First-principles data

1. the aqueous cleavage of the Si-O bond of Si(OH)3-OSiH3 (a cluster model of SiO2) by water (helped by H2SO4), 3 further explicit waters, etchant at 1 mol/L, its parts already together, associative path: ωB97M-V/SMD//B3LYP-D4 (remark: this method missed its lab check) Gibbs energy change ΔG for forming the prereaction complex from the separated reactants at 25 °C 16.9 kJ/mol, first transition-state free energy with respect to infinitely separated reactants (silicon–oxygen bond formation and hydrogen transfer, 25 °C) 67.3 kJ/mol, relative Gibbs energy of intermediate 1 (adduct, 25 °C, separated reactants = 0) 62.3 kJ/mol, G_rel of intermediate 2 (adduct, 25 °C, reference: reactants at infinite separation) 72.7 kJ/mol, ΔG(separated reactants → product complex) at 25 °C 36.4 kJ/mol
2. the aqueous cleavage of the Si-N bond of Si(NH2)2-NH in the ring Si(NH2)2NH(SiH2NH)2 (a cluster model of silicon nitride) by HF2⁻, 3 further explicit waters, etchant at 1 mol/L, associative path: LC-ωPBE-D3(BJ)/SMD//B3LYP-D4 (remark: this method missed its lab check) Gibbs energy change ΔG for forming the prereaction complex from the separated reactants at 25 °C 17.4 kJ/mol, relative Gibbs energy of TS1 (Si-F formation, 25 °C, separated reactants taken as zero) 34.2 kJ/mol, relative Gibbs energy of intermediate 1 (adduct, 25 °C, separated reactants = 0) 4.8 kJ/mol, G_rel of intermediate 2 (adduct, 25 °C, reference: reactants at infinite separation) 45.2 kJ/mol, relative Gibbs energy of intermediate 3 (adduct, 25 °C, separated reactants = 0) 18.7 kJ/mol, ΔG‡ of TS4 (Si–N bond scission) measured from the separated reactants at 25 °C 26.9 kJ/mol
3. aqueous cleavage of the Si-O bond of Si(CH3)3-OSi(OH)3 (a cluster model of a silylated oxide or low-k film) by H3PO4 with H3O⁺, direct reaction with 1 M pre-associated etchant without forming an adduct, 3 extra explicit solvent waters: ωB97M-V/C-PCM//B3LYP-D4 (remark: this method missed its lab check) Gibbs energy change ΔG for forming the prereaction complex from the separated reactants at 25 °C 23.7 kJ/mol, Gibbs free energy of the transition state (Si–O formation, Si–O cleavage and 2 H transfers) relative to the separated reactants at 25 °C 96.6 kJ/mol, ΔG(separated reactants → product complex) at 25 °C 17.4 kJ/mol
4. the aqueous cleavage of the Si-Si bond of SiH(SiH3)(OH)-SiH3 (a cluster model of silicon) by HF, 3 further explicit waters, etchant at 1 mol/L, associative path: PBE0-D3(BJ)/SMD//B3LYP-D4 (remark: this method missed its lab check) Gibbs energy change ΔG for forming the prereaction complex from the separated reactants at 25 °C 16.2 kJ/mol, Gibbs free energy of the intermediate (adduct) relative to the separated reactants at 25 °C 62.4 kJ/mol, free energy of the second transition state (Si–Si bond breaking, 2 hydrogen transfers) with respect to the isolated reactants at 25 °C 89.5 kJ/mol, ΔG(separated reactants → product complex) at 25 °C -72.8 kJ/mol
5. aqueous-phase hydrolysis of the In-N linkage by water in the In(OH)2(H2O)-NH2 cluster representing InN, hydrolyzed in pure water, 3 more waters included explicitly: ωB97M-V/SMD//B3LYP-D4 (remark: this method missed its lab check; includes the metal's uptake of water; the metal may hold too few waters) Gibbs energy change ΔG for forming the prereaction complex from the separated reactants at 25 °C -3.0 kJ/mol, activation free energy ΔG‡ for breaking the In-N bond at 25 °C (referenced to infinitely separated reactants) 38.6 kJ/mol, ΔG(separated reactants → product complex) at 25 °C 16.6 kJ/mol
6. Si–O bond cleavage in Si(OH)2F-OSiH3 (a cluster model of SiO2) by OH⁻ in aqueous solution, 1 further explicit water, etchant at 1 mol/L, associative path: ωB97M-V/SMD//B3LYP-D4 (remark: this method missed its lab check; with so few waters the separated reactants lie too high, so the etchant seems too reactive) Gibbs energy change ΔG for forming the prereaction complex from the separated reactants at 25 °C -43.1 kJ/mol, first transition-state free energy with respect to infinitely separated reactants (silicon–oxygen bond formation and hydrogen transfer, 25 °C) 5.2 kJ/mol, Gibbs free energy of the intermediate (adduct) relative to the separated reactants at 25 °C -56.1 kJ/mol, Gibbs free energy of TS2 (Si–O bond cleavage) relative to the separated reactants at 25 °C -18.0 kJ/mol, ΔG(separated reactants → product complex) at 25 °C -38.8 kJ/mol
7. aqueous-phase silicon–nitrogen bond scission by HF in silicon oxynitride modeled as the Si(OSiH3)3-NHSiH3 cluster, extra explicit waters: 3, etchant: 1 M, mechanism: associative: ωB97M-V/C-PCM//B3LYP-D4 (remark: this method missed its lab check) Gibbs energy change ΔG for forming the prereaction complex from the separated reactants at 25 °C 35.0 kJ/mol, first transition-state free energy with respect to infinitely separated reactants (silicon–fluorine bond formation and hydrogen transfer, 25 °C) 66.1 kJ/mol, relative Gibbs energy of intermediate 1 (adduct, 25 °C, separated reactants = 0) 63.1 kJ/mol, Gibbs energy ΔG of transition state 2 (transfer of hydrogen) relative to the infinitely separated reactants at 25 °C 61.2 kJ/mol, G_rel of intermediate 2 (adduct, 25 °C, reference: reactants at infinite separation) 0.8 kJ/mol, TS3 free energy vs. free reactants (Si-N bond rupture, 25 °C) 16.9 kJ/mol
8. acid hydrolysis of the In–As bond in the InAs cluster model InCl2(H2O)-AsH2 by aqueous H3O⁺, hydrolysis reaction, 3 additional explicit waters, etchant concentration 1 mol/L: ωB97M-V/C-PCM//B3LYP-D4 (remark: this method missed its lab check; includes the metal's uptake of water; the metal may hold too few waters) Gibbs energy change ΔG for forming the prereaction complex from the separated reactants at 25 °C 46.7 kJ/mol, Gibbs free energy of the first transition state (H transfer) relative to the separated reactants at 25 °C 91.2 kJ/mol, G_INT − ΣG(isolated reactants) at 25 °C for the intact-bond intermediate with nothing new on the metal apart from water 22.6 kJ/mol, ΔG(separated reactants → product complex) at 25 °C 15.5 kJ/mol
9. W–O bond cleavage in WO2(OH)-OWO2OH (a cluster model of WO3) by OH⁻ in aqueous solution, hydrolysis reaction, 3 additional explicit waters, etchant concentration 1 mol/L: PBE0-D3(BJ)/SMD//B3LYP-D4 (remark: this method missed its lab check; includes the metal's uptake of water; the metal may hold too few waters; forms with a further bridge, which can be much lower, were left out) Gibbs energy change ΔG for forming the prereaction complex from the separated reactants at 25 °C -112.0 kJ/mol, activation free energy ΔG‡ for breaking the W-O bond at 25 °C (referenced to infinitely separated reactants) -79.8 kJ/mol, ΔG(separated reactants → product complex) at 25 °C -92.6 kJ/mol
10. zirconium silicate model compound Si(OH)3-OZr(OH)3 undergoing Si–O cleavage by HF combined with H3O⁺ in aqueous medium, reactants plus 3 explicit H2O, preformed etchant complex conc. 1 M, associative mechanism: ωB97M-V/C-PCM//B3LYP-D4 (remark: this method missed its lab check; includes the metal's uptake of water; the metal may hold too few waters; forms with a further bridge, which can be much lower, were left out) Gibbs energy change ΔG for forming the prereaction complex from the separated reactants at 25 °C -93.0 kJ/mol, relative Gibbs energy of TS1 (Si-F formation, 25 °C, separated reactants taken as zero) -55.8 kJ/mol, relative Gibbs energy of intermediate 1 (adduct, 25 °C, separated reactants = 0) -71.5 kJ/mol, G_rel of the 2nd TS (3 H transfers, T = 25 °C, zero at isolated reactants) -50.6 kJ/mol, G_rel of intermediate 2 (adduct, 25 °C, reference: reactants at infinite separation) -86.6 kJ/mol, TS3 free energy vs. free reactants (Si-O bond rupture, 25 °C) -57.6 kJ/mol
11. aqueous cleavage of the Ga-O bond of Ga(OH)2(H2O)-OZn(OH)(H2O)2 (a cluster model of an oxide of In, Ga, Zn or Sn, such as IGZO or ITO) by HF with H3O⁺, microsolvated by 3 additional H2O, c(preassociated etchant) = 1 mol/L, entering ligand first adds to the metal center: ωB97M-V/C-PCM//B3LYP-D4 (remark: this method missed its lab check; includes the metal's uptake of water; the metal may hold too few waters; forms with a further bridge, which can be much lower, were left out) Gibbs energy change ΔG for forming the prereaction complex from the separated reactants at 25 °C -85.2 kJ/mol, relative Gibbs energy of TS1 (Ga-F formation, 25 °C, separated reactants taken as zero) -43.8 kJ/mol, Gibbs free energy change from the separated reactants to the bond-intact intermediate bearing a new non-water ligand on the metal center at 25 °C -126.5 kJ/mol, relative Gibbs energy of TS2 (Ga-O cleavage and H transfer, 25 °C, separated reactants = 0) -56.7 kJ/mol, ΔG(separated reactants → product complex) at 25 °C -105.4 kJ/mol
12. aqueous cleavage of the Si-O bond of Si(OH)3-OH by HF2⁻ with NH4⁺, reactants plus 3 explicit H2O, preformed etchant complex conc. 1 M, associative mechanism: PBE0-D3(BJ)/SMD//B3LYP-D4 (remark: this method missed its lab check) Gibbs energy change ΔG for forming the prereaction complex from the separated reactants at 25 °C 6.9 kJ/mol, first transition-state free energy with respect to infinitely separated reactants (silicon–fluorine bond formation and hydrogen transfer, 25 °C) 46.8 kJ/mol, relative Gibbs energy of intermediate 1 (adduct, 25 °C, separated reactants = 0) 35.3 kJ/mol, G_rel of intermediate 2 (adduct, 25 °C, reference: reactants at infinite separation) 28.3 kJ/mol, TS3 free energy vs. free reactants (Si-O bond rupture, 25 °C) 34.3 kJ/mol, ΔG(separated reactants → product complex) at 25 °C -5.3 kJ/mol
13. oxidation of the Si–Ge bond in the SiGe cluster model SiH(GeH3)2-GeH3 by HO2⁻ in water, stepwise oxidation mechanism, 3 additional explicit waters, etchant concentration 1 mol/L: ωB97M-V/SMD//B3LYP-D4 (remark: this method missed its lab check) Gibbs energy change ΔG for forming the prereaction complex from the separated reactants at 25 °C 21.4 kJ/mol, relative Gibbs energy of TS1 (Si-O formation, 25 °C, separated reactants taken as zero) 34.3 kJ/mol, Gibbs free energy of the intermediate (adduct) relative to the separated reactants at 25 °C 18.1 kJ/mol, ΔG(TS2) vs. separated reactants (Ge–O forming, Si–Ge and O–O breaking, 25 °C) 63.3 kJ/mol, ΔG(separated reactants → product complex) at 25 °C -406.5 kJ/mol
14. Ge–Si bond oxidation by aqueous H2O2/HCl in the GeH2(SiH3)-SiH3 cluster model of SiGe, 3 extra explicit H2O, preassociated etchant at 1 mol/L, concerted oxidation: ωB97M-V/C-PCM//B3LYP-D4 (remark: this method missed its lab check) Gibbs energy change ΔG for forming the prereaction complex from the separated reactants at 25 °C 37.3 kJ/mol, Gibbs energy of the transition state relative to the separated reactants (Ge-O forms, Si-O forms, Ge-Si breaks, O-O breaks and H transfer, 25 °C) 144.2 kJ/mol, ΔG(separated reactants → product complex) at 25 °C -425.1 kJ/mol
15. Ge-Ge bond breaking by HF in aqueous germanium etching (cluster model GeH2F-GeH3), extra explicit waters: 3, etchant: 1 M, mechanism: associative: PBE0-D3(BJ)/SMD//B3LYP-D4 (remark: this method missed its lab check) Gibbs energy change ΔG for forming the prereaction complex from the separated reactants at 25 °C 23.9 kJ/mol, Gibbs free energy of the intermediate (adduct) relative to the separated reactants at 25 °C 47.2 kJ/mol, relative Gibbs free energy of transition state 2 at 25 °C (Ge–Ge bond cleavage and H transfer, separated reactants taken as zero) 139.2 kJ/mol, ΔG(separated reactants → product complex) at 25 °C 27.3 kJ/mol
16. silicon–carbon bond scission by the OH⁻ ion in water for SiC or SiCO modeled as the cluster Si(OH)3-CH2SiH3, no further explicit waters, etchant at 1 mol/L, associative path: r²SCAN-D4/SMD//B3LYP-D4 (remark: this method missed its lab check; with so few waters the separated reactants lie too high, so the etchant seems too reactive) Gibbs energy change ΔG for forming the prereaction complex from the separated reactants at 25 °C -54.3 kJ/mol, relative Gibbs energy of TS1 (Si-O formation, 25 °C, separated reactants taken as zero) 6.4 kJ/mol, Gibbs free energy of the intermediate (adduct) relative to the separated reactants at 25 °C -22.5 kJ/mol, free energy of the second transition state (Si–C bond breaking and hydrogen transfer) relative to the isolated reactants at 25 °C 27.3 kJ/mol, ΔG(separated reactants → product complex) at 25 °C -124.8 kJ/mol